{"formula": "bare W(110) surface", "case": "N atom (bonded to N and O, and to 2 W of the surface) of intact adsorbed N2O, coverage 0.88 per nm²", "xc": "PBEsol ΔSCF on r2SCAN+rVV10 geometries", "remark": "not checked against measurements; at best metastable, as a reacted form is lower", "core-level N 1s binding-energy shift (relative to N bonded to N and O in gaseous N2O, after adding the adsorbate-free surface's work function) [eV]": -7.35}
{"formula": "h-BN", "sg": "P6_3/mmc", "case": "N vacancy complexed with Be replacing B (V(N)–Be(B)), at the measured lattice, charge -2, atom: N with 2 B at 1.40 to 1.41 Å and 1 Be at 1.60 Å, 1.6 Å from the defect", "xc": "r2SCAN ΔSCF", "remark": "such values missed their lab check", "EB(N 1s) − EB(N 1s, perfect crystal) [eV]": -3.28, "initial-state N 1s binding-energy shift with respect to the pristine crystal [eV]": -3.14, "screening contribution to the N 1s binding-energy shift with respect to the pristine crystal [eV]": -0.14}
{"formula": "bare Mo(110) surface", "case": "N atom (bonded to 2 C and Al, and to Mo of the surface; one of 3 alike) of intact adsorbed Al(NMe2)3, coverage 0.89 per nm²", "xc": "RPBE ΔSCF on r2SCAN+rVV10 geometries", "remark": "not checked against measurements", "core-level N 1s binding-energy shift (relative to N bonded to 2 C and Al in gaseous Al(NMe2)3, after adding the adsorbate-free surface's work function) [eV]": -0.10}
{"formula": "F-terminated amorphous HfO2 (6.7 F nm⁻²)", "case": "N atom (bonded to 3 H, and to Hf of the surface; donating an H bond to F) of intact adsorbed NH3, coverage 0.84 per nm²", "xc": "r2SCAN ΔSCF on r2SCAN+rVV10 geometries", "remark": "not checked against measurements; one small patch, and a learned potential made the glass; the surface is metastable, as it has a lower form; a bond of the surface opens", "shift in N 1s core ionisation energy relative to nitrogen attached to 3 H in NH3 gas [eV]": 0.87, "N 1s initial-state shift vs. N bound to 3 H in NH3(g) [eV]": 2.47, "final-state relaxation contribution to the N 1s chemical shift from nitrogen bonded to 3 hydrogen atoms in the free NH3 molecule [eV]": -1.60}
{"formula": "hydroxyl-covered monoclinic ZrO2(-111) with a bridging OH density of 4.5 × 10¹⁴ cm⁻²", "case": "N atom (in C4H13HfN2O; bonded to 2 C and Hf) of the adsorbed product of the step O-Hf(NMe2)3* + H2O → O-Hf(NMe2)2(OH)* + HNMe2 (earlier: Hf(NMe2)4 binds at O-H and loses NMe2 as HNMe2), coverage 0.75 per nm²", "xc": "HSE06 ΔSCF on r2SCAN+rVV10 geometries", "remark": "not checked against measurements; the product may have lower forms", "ΔEB(N 1s) vs. N bonded to 2 C and 1 Hf in Hf(NMe2)4(g) [eV]": -0.59}
{"formula": "(OH + H)/Si(100)-(2×1) (one pair per dimer, all OH on one side of the row)", "case": "N atom (bonded to 2 C and Ta; N-C 1.45 Å, N-Ta 2.06 Å; one of 4 alike) of intact adsorbed Ta(NMe2)5, coverage 0.85 per nm²", "xc": "PBEsol ΔSCF on r2SCAN+rVV10 geometries", "remark": "not checked against measurements; the surface is metastable, as it has a lower form", "N 1s core-level shift vs. N bonded to 2 C and Ta in gas-phase Ta(NMe2)5, averaged over 5 such atoms [eV]": -0.94}
{"formula": "F-terminated amorphous SiO2 (4.1 F nm⁻²)", "case": "N atom (bonded to 2 C, and to Si of the surface) of intact adsorbed 1,2,4-triazole, coverage 0.69 per nm²", "xc": "HSE06 ΔSCF on r2SCAN+rVV10 geometries", "remark": "not checked against measurements; one small patch, and a learned potential made the glass; the surface is metastable, as it has a lower form", "core-level N 1s binding-energy shift (relative to N bonded to 2 C in gaseous triazole) [eV]": 1.48}
{"formula": "p(2×2) asymmetric-dimer reconstruction of clean Ge(100)", "case": "N atom (bonded to H and 2 C) of intact adsorbed pyrrole, coverage 0.78 per nm²", "xc": "r2SCAN ΔSCF on r2SCAN+rVV10 geometries", "remark": "not checked against measurements; less sure, as electrons probably drifted into a level that the hole pulls down", "core-level N 1s binding-energy shift (relative to N bonded to H and 2 C in gaseous pyrrole) [eV]": -0.70, "final-state (screening) part of the N 1s shift (relative to N bonded to H and 2 C in gaseous pyrrole) [eV]": -2.34}
{"formula": "Si3N4/Al0.25Ga0.75N stack with interfaces on the polar Al0.25Ga0.75N faces", "case": "N atom (bonded to 1 H at 1.01 Å and 3 Ga at 1.95 to 1.96 Å; bonded to the added H; 4.0 Å into the Al0.25Ga0.75N from the interface at the metal face (0001) of Al0.25Ga0.75N) at interstitial H (charge +1; 3.9 Å into the Al0.25Ga0.75N from the interface at the metal face (0001) of Al0.25Ga0.75N) in a stack", "xc": "r2SCAN ΔSCF on HSE06 geometries", "remark": "atoms' shifts narrowly missed their lab check; one small model of the interface", "N 1s binding energy minus its average over interior sites of the Al0.25Ga0.75N without the defect [eV]": 1.34}
{"formula": "Al2SiO5/GaN(0001) interface", "case": "N atom (bonded to 4 Ga at 1.92 to 2.00 Å; 2.0 Å from the defect's centre; 1.5 Å into the GaN from the interface at the Ga face (0001) of GaN) at a Ga dangling bond (backed by three N) (charge 0; spin moment 1 μB; 0.8 Å into the GaN from the interface at the Ga face (0001) of GaN) in a stack", "xc": "PBEsol ΔSCF on HSE06 geometries", "remark": "atoms' shifts narrowly missed their lab check; one small model of the interface; the mean of any spin-split line", "N 1s binding energy minus its average over interior sites of the GaN without the defect [eV]": 0.02}
{"formula": "amorphous InGaZnO4 surface with OH at an areal density of 6.9 nm⁻²", "case": "N atom (in C12H33HfN4; bonded to 2 C and Hf, and to Ga of the surface) of reacted Hf(NEtMe)4 (turned into C12H33HfN4 (with H from the slab, on Ga and O)), coverage 0.43 per nm²", "xc": "r2SCAN ΔSCF on r2SCAN+rVV10 geometries", "remark": "not checked against measurements; one small patch, and a learned potential made the glass; the surface is metastable, as it has a lower form; other products may be lower", "N 1s binding energy shift vs. N bound to 2 C and Hf in gaseous TEMAH [eV]": 0.42, "initial-state term ΔE_init of the N 1s binding-energy shift from N with 2 C and one Hf as nearest neighbours in Hf(NEtMe)4 vapour [eV]": 1.30, "final-state component of ΔBE(N 1s) vs. N bound to 2 C and Hf in Hf(NEtMe)4(g) [eV]": -0.88}
{"formula": "4H-SiC", "case": "S replacing C complexed with N replacing C (S(C)–N(C)), 4H polytype, charge +1, on the C site with 4 Si at 1.88 to 1.90 Å and the C site with 4 Si at 1.89 Å, atom: N with 4 Si at 1.82 to 2.06 Å, part of the defect", "xc": "r2SCAN ΔSCF", "remark": "such values missed their lab check", "N 1s core-level binding energy shift relative to substitutional N on the C site in charge state +1 [eV]": -0.86, "N 1s initial-state CLS vs. N_C (q = +1) [eV]": -0.65, "final-state contribution to the N 1s core-level shift relative to N on the C site in charge state +1 [eV]": -0.21}
{"formula": "nitrided SiO2 on the polar faces of 4H-SiC", "case": "N atom (bonded to 3 Si at 1.77 to 1.82 Å; 2.9 Å from the defect's centre; 0.9 Å into the 4H-SiC from the interface at the C face (000-1) of 4H-SiC) at interstitial H (charge -1; 0.2 Å into the amorphous SiO2 from the interface at the C face (000-1) of 4H-SiC) in a stack", "xc": "PBEsol ΔSCF on HSE06 geometries", "remark": "atoms' shifts narrowly missed their lab check; one small model of the interface; atoms move off their sites", "XPS binding-energy shift of N 1s from the same atom's defect-free value [eV]": -0.41, "initial-state term of ΔEB(N 1s) relative to the same atom in the defect-free model [eV]": -0.45, "final-state contribution to the N 1s core-level shift relative to the same atom without the defect [eV]": 0.04}
{"formula": "Si4O5N2/Si(001) stack", "case": "N atom (bonded to 3 Si at 1.71 to 1.93 Å; 4.2 Å from the defect's centre; 4.1 Å into the amorphous Si4O5N2 from the other interface) at a Si dangling bond (backed by two N and one O) with added O (charge -1; 2.7 Å into the amorphous Si4O5N2 from the interface) in a stack", "xc": "PBEsol ΔSCF on HSE06 geometries", "remark": "atoms' shifts narrowly missed their lab check; one small model of the interface", "N 1s chemical shift from the average binding energy in the bulk-like region of the amorphous Si4O5N2 in the absence of the defect [eV]": -1.64, "ΔE_init(N 1s) relative to the mean binding energy inside defect-free a-Si4O5N2 [eV]": -1.24, "core-hole screening part of the nitrogen 1s XPS peak shift from the mean position inside the defect-free amorphous Si4O5N2 layer [eV]": -0.40}
{"formula": "NH2- and NH-covered beta-phase Si3N4(0001) (6.0 and 6.0 per nm², respectively)", "case": "N atom (in C9H17N2Zr; bonded to 2 C and Zr; accepting an H bond from N; one of 2 alike) of the adsorbed product of the step N-H* + ZrCp(NMe2)3 → N-Zr(C5H5)(NMe2)2* + HNMe2, coverage 0.67 per nm²", "xc": "PBEsol ΔSCF on r2SCAN+rVV10 geometries", "remark": "not checked against measurements; the product may have lower forms", "ΔEB N 1s relative to ZrCp(NMe2)3 in the gas phase, N with 2 C and Zr neighbours, averaged over 3 atoms [eV]": -0.96}
{"formula": "gallium nitride GaN", "case": "Sn replacing Ga complexed with Cd replacing Ga (Sn(Ga)–Cd(Ga)), charge 0, atom: N with 2 Ga at 1.91 Å, 1 Sn at 2.01 Å and 1 Cd at 2.21 Å, 2.0 Å from the defect", "xc": "PBEsol ΔSCF on r2SCAN geometries", "remark": "such values missed their lab check", "EB(N 1s) − EB(N 1s, perfect crystal) [eV]": -0.21}